First-principles data

compound & space group & system & theory & remark & result \\
\hline
β-Si$_{3}$N$_{4}$(0001) with NH$_{2}$ and NH coverages of 6.0 and 6.0 nm⁻² & - & etch step (*N)2(*NH)SiH + HF(g) + H2O(g) → (*N)2SiHF···*NH2 + H2O(g) (HF adding across the Si-N back bond (to *NH), with H2O as the proton's relay), 1.50 nm² cell & RPBE//r2SCAN+rVV10 & not checked against measurements & coadsorption energy E$_{coads}$ of both reactant molecules (negative = bound) -0.65 eV \\
a Si dangling bond (backed by two Si and one O) near the interface of HfO2 on Si(001) & - & 0.4 Å into the Si from interface 1, the upper (001) face of Si against HfO2, total charge 0, reaction: Si• + HCl → Si-Cl + H & RPBE & one path at one site in one model; not checked against measurements & ΔE$_{rxn}$ (separated reactants → separated products) 1.31 eV \\
gaseous Co(iPr-amd)2 & - & name: bis(N,N'-diisopropylacetamidinato)cobalt & G0W0@ωB97X-D3(BJ)//ωB97X-D3(BJ) & not checked against measurements & E$_{B}$ of occupied level 7 (numbered from the HOMO, degenerate levels grouped) 8.4 eV; E$_{B}$ of occupied level 8 (numbered from the HOMO, degenerate levels grouped) 8.9 eV; E$_{B}$ of occupied level 9 (numbered from the HOMO, degenerate levels grouped) 9.7 eV; E$_{B}$ of occupied level 10 (numbered from the HOMO, degenerate levels grouped) 10.1 eV; E$_{B}$ of occupied level 11 (numbered from the HOMO, degenerate levels grouped) 10.2 eV; E$_{B}$ of occupied level 12 (numbered from the HOMO, degenerate levels grouped) 10.5 eV \\
Cu2O & Pn-3m & interstitial H, net spin 0 μB at charge +1 and 1 μB at charge 0, in a metastable form at charge +1 & HSE06 & such values missed their lab check & photoluminescence linewidth at 0 K for recombination of a conduction-band electron with the defect in charge state +1 0.15 eV; PL band width W(0 K) for hole capture by the 0 state 0.15 eV \\
Nb$_{4}$N$_{3}$ & I4/mmm & O bound to the Nb vacancy, the lowest of the inequivalent Nb sites, O next to 5 Nb, host N displaced off the lattice sites & PBEsol on rescaled r2SCAN geometries & not checked against measurements; the lowest interstitial has a host atom off its site, which may take a high barrier to reach; in the undisturbed crystal it would dissolve less, bind to vacancies more strongly and perhaps move faster & binding energy E$_{b}$ between the vacancy and the O interstitial (zero-point vibrations omitted, positive if binding is favourable) 1.38 eV; energy released when the vacancy captures an interstitial O atom (positive if exothermic, with r²SCAN zero-point correction) 1.38 eV \\
hydroxylated wurtzite ZnO(0001) (5.6 bridging OH/nm²) & - & surface O atom (bonded to H and Zn, and to Al of the adsorbate; donating an H bond to O; 0.7 Å above the adsorbate-free surface's top heavy atom) beside reacted AlMe3 (split into C2H6Al (on O) and CH3 (on Zn)), coverage 0.92 per nm² & r2SCAN on r2SCAN+rVV10 geometries & the slab has an unscreened polarization field; other products may be lower & net Bader charge of the oxygen atom in the ground state -1.46 e; QTAIM charge of O in the presence of the core hole, including the hole's charge -0.91 e \\
the reactant complex of the gas-phase ligand exchange Ta((CH3)3CN)(N(CH3)2)3 + BH3 → TaH((CH3)3CN)(N(CH3)2)2 + BH2N(CH3)2 & - & singlet & ωB97M-V//ωB97X-D3(BJ) & not checked against measurements & relative enthalpy at 298 K (vs. separated reactants) -171.5 kJ mol⁻¹ \\
Ni & Fm-3m & A step (close-packed, with a square microfacet) on the (111) surface, unreconstructed, one layer high, from the vicinal (112) surface with terraces 5.7 Å wide & LDA on rescaled PBEsol geometries & the same calculation in r2SCAN+rVV10 missed its lab check & step energy per repeat unit along the edge 473 meV; step line energy 195.2 meV/Å \\
additional Mo atom in BPSG containing three B and two P atoms for every 14 Si atoms & - & Fermi level at mid-gap & r2SCAN+rVV10 on r2SCAN geometries & not checked against measurements; the glass is a bond-switching model; no lower charge was tried & charge state with the lowest formation energy 0.00 e \\
LiF & Fm-3m & cleavage on the (111) plane, with a stepped cut in a cell of 5.64 × 5.64 Å at 60° & r²SCAN & not checked against measurements; a lower structure may be missing; may depend on the slab's thickness & relaxed W$_{sep}$ (two-surface total, lowest-energy r2SCAN geometry found) 1.954 J/m^2 \\
beta-gallium sesquioxide & C2/m & ($\mathrm{Sn_{Ga}}$ + $\mathrm{Li_{Ga}}$) complex, in its lowest form at each charge & HSE06 & the supercell may bias an open shell's anisotropy; not checked against measurements & ε(0/-1) − E$_{VBM}$ at ΔV/V = -1.5% (hydrostatic) 1.181 eV; ε(0/-1) − E$_{VBM}$ at ΔV/V = +1.5% (hydrostatic) 1.185 eV; CTL (0/-1) referenced to the valence band edge, -2% in-plane biaxial strain on (001) 1.159 eV; CTL (0/-1) referenced to the valence band edge, +2% in-plane biaxial strain on (001) 1.091 eV; CTL (0/-1) referenced to the valence band edge at -1% strain, uniaxial loading along [100] 1.178 eV; CTL (0/-1) referenced to the valence band edge at +1% strain, uniaxial loading along [100] 1.185 eV \\
wurtzite CdS & P63mc & Pb on Cd's site & DD-RSH-CAM & - & photoluminescence linewidth at 300 K for recombination of a conduction-band electron with the defect in charge state +1 0.40 eV \\
gas-phase insertion pathway from MoOCl$_{3}$ + SiF$_{2}$ to MoO(SiClF$_{2}$)Cl$_{2}$ & - & - & r2SCAN-D4//ωB97X-D3(BJ) & the same calculation in ωB97M-V missed its lab check on transition metals' reaction enthalpies & reaction enthalpy ΔH$_{r}$ (298 K) -175.9 kJ mol⁻¹ \\
Al-terminated NiAl(100) with subsurface interstitial N & - & 1.5 N atoms/nm², most stable site up to 2.15 Å deep & RPBE on rescaled rev-vdW-DF2 geometries & the same calculation in rev-vdW-DF2 missed its lab check on pure metals & energy relative to adsorbed N 2.08 eV \\
hexagonal lanthanum sesquioxide & P$\bar{3}$m1 & $\mathrm{Zn_{La}}$, charge +2, spin 3/2, about C3v symmetry, nucleus: La with 7 O at 2.30 to 2.70 Å, 2.7 Å from the atom with the most spin, mean of 3 alike & HSE06 & a lower, rearranged state exists; the ground state is unsure; the isotropic part lacks core polarization & A$_{iso}$(¹³⁹La) -3.34 MHz; lanthanum-139 axial hyperfine parameter b (with A∥ = a + 2b) 9.43 MHz \\
LuAlSi & Cmcm & (100) top surface, current along [001], single crystal with fully diffuse surfaces & r2SCAN + a Boltzmann size-effect model & not checked against measurements; its bulk resistivity comes from a calculation that missed its lab check & 295 K resistivity of a square nanowire, 5 nm × 5 nm cross-section 55.9 uOhm cm; 295 K resistivity of a square nanowire, 10 nm × 10 nm cross-section 34.2 uOhm cm; 295 K resistivity of a square nanowire, 20 nm × 20 nm cross-section 23.3 uOhm cm \\